Simulation summary

Bi2K3O12V3 (No. 15) by hybrid DFT (HSE06) -> calculated minimum direct energy gap 4.17 eV, calculated band gap with SOC 3.81 eV, calculated SOC-corrected minimum direct gap 3.81 eV
B6Ba7O18Ti (No. 148) by hybrid DFT (HSE06) -> calculated minimum direct energy gap 4.38 eV, calculated band gap with SOC 4.36 eV
AlCuF7Na2 (No. 74) by DFT (r2SCAN) -> calculated minimum direct energy gap 0.99 eV
CaF4Pd (No. 140) by hybrid DFT (HSE06) -> calculated minimum direct energy gap 3.43 eV, calculated band gap with SOC 3.40 eV
double perovskite Ca2FeO6Ta by hybrid DFT (HSE06) -> calculated minimum direct energy gap 3.73 eV, calculated band gap with SOC 3.68 eV
As2Bi4S3 (No. 164) by hybrid DFT (HSE06) -> calculated minimum direct energy gap 1.09 eV, calculated band gap with SOC 0.08 eV, calculated SOC-corrected minimum direct gap 0.28 eV
AuCl8Ga2 (No. 12) by hybrid DFT (HSE06) -> calculated minimum direct energy gap 1.86 eV, calculated band gap with SOC 1.79 eV
C11H16O5 (No. 2) by r2SCAN+rVV10 -> calculated minimum direct energy gap 3.90 eV
Li3MnO6Sb (No. 5) by hybrid DFT (HSE06) -> calculated minimum direct energy gap 4.32 eV, calculated band gap with SOC 4.21 eV
AuSSrTe2Y (No. 63) by hybrid DFT (HSE06) -> calculated minimum direct energy gap 1.47 eV, calculated band gap with SOC 1.27 eV, calculated SOC-corrected minimum direct gap 1.36 eV
C18H36N8O8S2 (No. 2) by hybrid DFT (HSE06) -> calculated minimum direct energy gap 4.41 eV, calculated band gap with SOC 4.39 eV
CdCs2Rb2Sb2 (No. 166) by hybrid DFT (HSE06) -> calculated minimum direct energy gap 1.45 eV, calculated band gap with SOC 1.25 eV, calculated SOC-corrected minimum direct gap 1.27 eV
Am2Ba3CaO9 (No. 164) by hybrid DFT (HSE06) -> calculated minimum direct energy gap 3.06 eV
CuO7P2Zn (No. 2) by r2SCAN+U -> calculated minimum direct energy gap 2.68 eV
AlCdIO6 (No. 163) by hybrid DFT (HSE06) -> calculated minimum direct energy gap 4.04 eV, calculated band gap with SOC 3.91 eV, calculated SOC-corrected minimum direct gap 4.04 eV
CsScUSe5 (Cmcm) by hybrid DFT (HSE06) -> calculated minimum direct energy gap 2.06 eV
Li2HgZnCl6 (R3) by hybrid DFT (HSE06) -> calculated minimum direct energy gap 3.59 eV, calculated band gap with SOC 3.54 eV, calculated SOC-corrected minimum direct gap 3.57 eV
Br2Cl6CrSn3 (No. 12) by hybrid DFT (HSE06) -> calculated minimum direct energy gap 2.42 eV, calculated band gap with SOC 2.30 eV
KO8 (No. 1) by hybrid DFT (HSE06) -> calculated minimum direct energy gap 0.80 eV
potassium hexafluorotitanate (No. 164) by hybrid DFT (HSE06) -> calculated minimum direct energy gap 7.15 eV, calculated band gap with SOC 7.15 eV
Cs3BO3 (Pbam) by DFT (r2SCAN) -> calculated minimum direct energy gap 3.16 eV
OS2Y2 (No. 14) by GW (G₀W₀@r2SCAN) -> calculated minimum direct energy gap 4.21 eV, Z factor at the valence band edge 0.78, QP renormalization factor Z_CBM 0.81, calculated band gap with SOC 4.09 eV, calculated SOC-corrected minimum direct gap 4.20 eV
ordered Hf0.25Zr0.75S2 (No. 166) by hybrid DFT (HSE06) -> calculated minimum direct energy gap 1.66 eV, calculated band gap with SOC 1.60 eV, calculated SOC-corrected minimum direct gap 1.62 eV
TlFe2Se2 (Cmcm) by hybrid DFT (HSE06) -> calculated minimum direct energy gap 1.04 eV